[r2SCAN ΔSCF on r2SCAN+rVV10 geometries] pristine copper (111) substrate, Sb atom (bonded to 3 Cu of the surface) of reacted SbI3 (split into Sb (on Cu) and 3 × I (on Cu)), at a coverage of 1.14/nm² (remark: not checked against measurements; other products may be lower): shift in Sb 3d5/2 core ionisation energy (binding energy plus adsorbate-free surface work function) relative to antimony attached to 3 I in SbI₃ gas = -4.79 eV, antimony 3d5/2 chemical shift (initial-state part, relative to antimony bonded to 3 I in SbI₃ vapour, after adding the work function of the surface without adsorbates) = -1.84 eV, final-state (FS) term of the Sb 3d5/2 CLS (ref. Sb bound to 3 I in SbI₃ gas, adsorbate-free surface WF added) = -2.95 eV
[all-electron r2SCAN ΔSCF on r2SCAN+rVV10 geometries] gaseous antimony tribromide (SbBr3), Sb atom (bonded to 3 Br), free molecule (remark: its lab check passed, but lacked some of these elements): XPS chemical shift of Sb 3d5/2 vs. Sb bonded to 3 H in SbH₃(g) = 1.70 eV